First-principles data

Q: What does DFT (PBEsol) give for orthorhombic Co2C in Pbcn (same cell size and shape as Co2N)?
A: The K0 is 303 GPa.

Q: What does DFT (PBEsol) give for tetragonal Sc5Ta4S in I4/mmm?
A: The K0 is 93 GPa.